Computed values

According to RPA@PBEsol//r2SCAN+rVV10, NH3 adsorbed on α-cristobalite SiO2(101) with 2.4 –OSi(CH3)3 and 2.4 –OH per nm² (coverage 0.61 per nm², intact) (remark: not checked against measurements; one of several forms of this termination) has an E_slab+ads − E_slab − E_ads,free of -0.57 eV.

At the ωB97M-V//r2SCAN+rVV10 level, Ta(NMe2)5 adsorbed on bare Si(100), with buckled dimers (p(2×2)) (coverage 0.85 per nm², intact) (remark: the same calculation in r2SCAN+rVV10 missed its lab check; partly dissociated, with a bond stretched by over 18%; at best metastable, as a reacted form is lower in r2SCAN+rVV10) shows an E_slab+ads − E_slab − E_ads,free of -2.47 eV.

At the ωB97M-V//r2SCAN+rVV10 level, SiH2(NHtBu)2 adsorbed on amorphous HfO2 with 6.7 OH per nm² (coverage 0.42 per nm², intact) (remark: not checked against measurements; one small patch, and a learned potential made the glass) shows an E_slab+ads − E_slab − E_ads,free of -1.38 eV.

At the HSE06-D3//r2SCAN+rVV10 level, octafluorocyclobutane adsorbed on fluorinated α-Al2O3(0001), with 15.3 bridging F per nm² (coverage 0.73 per nm², intact) (remark: not checked against measurements) shows an E_slab+ads − E_slab − E_ads,free of -0.26 eV.

According to HSE06-D3//r2SCAN+rVV10, PH3 on unpassivated hexagonal La2O3(0001) (coverage 0.83 per nm², intact) (remark: not checked against measurements) has an E_slab+ads − E_slab − E_ads,free of -0.52 eV.

At the RPBE//rev-vdW-DF2 level, C2H2 adsorbed on Mo(111) (remark: the same calculation in rev-vdW-DF2 missed its lab check) shows a chemisorption or physisorption energy (negative if bound) of -2.59 eV and a ΔEf [CH4(g)/H2(g) reference] of 1.94 eV.

According to HSE06-D3//r2SCAN+rVV10, NH2 adsorbed on 4H-SiC(0001), with one OH on each top Si atom (coverage 1.02 per nm², intact) (remark: not checked against measurements; an idealized termination) has an E_slab+ads − E_slab − E_ads,free of -0.31 eV.

At the rev-vdW-DF2 level, Ru(dmbd)(CO)3 adsorbed on Ru(0001) precovered with 7.5 NH per nm² (1.59 nm² cell, dmbd: 2,3-dimethylbutadiene) (remark: this method missed its lab check on clean surfaces) shows a chemisorption or physisorption energy (negative if bound) of -2.96 eV.